Calculations on ZnSnO2 (P4mm) (3 + 3 superlattice) with LDA yield a theoretical band gap of 1.08 eV.
With PBE, we obtain for layered hexagonal AlN a theoretical band gap of 3.27 eV. Measurements on AlN (phase not stated) find a band gap of 6.2 eV (298 K, second group's measurement, ±0.1 eV, optical absorption).
With PBE, we obtain for GaAlAs$_{2}$ (Cm, no. 8) a theoretical band gap of 1.34 eV.
With optB88-vdW, we obtain for In$_{2}$AlGaAs$_{4}$ (Pm, no. 6) (superlattice with a 3 + 3 repeat) a theoretical band gap of 0.27 eV.
Calculations on YScO$_{3}$ (P3m1, no. 156) (superlattice with a 1 + 1 repeat) with PBEsol yield a theoretical band gap of 3.64 eV. Measurements on YScO3 (phase not stated) find a band gap of 5.8 eV (film, co-sputtered on Ge).
With PBE, we obtain for BaSrZnMoO$_{6}$ (F$\bar{4}$3m, no. 216) (superlattice with a 1 + 1 repeat) a theoretical band gap of 2.14 eV.
With PBE+D3(BJ), we obtain for a sheet of PtSSe (two layers, parallel, S over Se) a theoretical band gap of 0.87 eV.
With PBEsol, we obtain for Mn$_{6}$AgZnCN (P4mm, no. 99) (superlattice with a 1 + 1 repeat) a theoretical band gap of 0.00 eV.
Calculations on a nanosheet of NbSe$_{2}$ (parallel bilayer, Se-on-Se stacking) with PBE yield a theoretical band gap of 0.00 eV.
Calculations on BaFCl (P4/nmm, no. 129) with GW (G0W0 from PBEsol) yield a theoretical band gap of 7.90 eV.
Calculations on a nanosheet of SnBiSbTe$_{4}$ with LDA yield a theoretical band gap of 0.64 eV.
With PBE, we obtain for Ga$_{3}$SbPAs (Pm, no. 6) (superlattice with a 2 + 2 repeat) a theoretical band gap of 0.00 eV.
Calculations on a nanosheet of In$_{2}$SeS (bilayer, one layer rotated by 180°, Se directly above In) with r2SCAN+D4 yield a theoretical band gap of 1.66 eV.
Calculations on In$_{2}$Al$_{2}$PAs$_{3}$ (R3m, no. 160) with HSE06 yield a theoretical band gap of 1.26 eV.
Calculations on Ti$_{2}$MoWSe$_{8}$ (P$\bar{6}$m2, no. 187) (superlattice with a 1 + 1 repeat) with rev-vdW-DF2 yield a theoretical band gap of 0.00 eV.
Calculations on HfZrCN (P-6m2) (4 + 4 superlattice) with WC yield a theoretical band gap of 0.00 eV.
With HSE06, we obtain for a sheet of InGaS2 (two layers, turned 180°, S over a hollow) a theoretical band gap of 2.36 eV.
With r2SCAN, we obtain for LaBiTe$_{2}$F$_{2}$ (P3m1, no. 156) (superlattice with a 1 + 1 repeat) a theoretical band gap of 1.28 eV.
Calculations on a sheet of MoSe2 (two layers, parallel, Se over Mo) with PBE+D2 yield a theoretical band gap of 1.17 eV.
With PBE0, we obtain for In$_{2}$PAs (P$\bar{4}$m2, no. 115) a theoretical band gap of 1.41 eV.
With r2SCAN, we obtain for MnP-type RhGe a theoretical band gap of 0.00 eV. When it is measured, the band gap is 0 eV (B31 (MnP type), a metal, no gap).
Calculations on TiSiN$_{2}$O (Cc, no. 9) with r2SCAN0 yield a theoretical band gap of 4.65 eV.
Calculations on a nanosheet of WSSe (two monolayers stacked with a 180° twist, sulfur over hollow sites) with PBE+D3(BJ) yield a theoretical band gap of 1.07 eV.
Calculations on Y2TaNbO8 (P-1) (2 + 2 superlattice) with PBE yield a theoretical band gap of 3.55 eV.
With HSE06, we obtain for a nanosheet of CdF$_{2}$ (180°-twisted bilayer, F-on-F stacking) a theoretical band gap of 5.66 eV.
Calculations on a nanosheet of Sb$_{2}$SeTe$_{2}$ with PBE+D3(BJ) yield a theoretical band gap of 0.86 eV.
Calculations on a nanosheet of PtSe$_{2}$ (parallel bilayer, Se-on-Se stacking) with HSE06 yield a theoretical band gap of 1.38 eV.
With PBE, we obtain for Ir4NiCu3 (P2) a theoretical band gap of 0.00 eV.
With r2SCANh, we obtain for CsRbCa$_{2}$Y$_{2}$Te$_{6}$ (Amm2, no. 38) (superlattice with a 1 + 1 repeat) a theoretical band gap of 2.34 eV.
With GW (G0W0 from PBEsol), we obtain for Ca$_{2}$TeSe (P4/mmm, no. 123) (superlattice with a 1 + 1 repeat) a theoretical band gap of 2.98 eV.
Calculations on a nanosheet of SnSSe (parallel bilayer, Se-on-Se stacking) with HSEsol yield a theoretical band gap of 1.46 eV.
With AM05, we obtain for Bi2ScFeO6 (R3) (2 + 2 superlattice) a theoretical band gap of 0.49 eV.